Calculated properties

Q: What does r2SCAN+rVV10 give for AlMe3 adsorbed on a free monolayer of WSe2 (coverage 0.66 per nm², intact)?
A: The min. d(Al–Se), adsorbate Al to surface Se is 2.97 Å.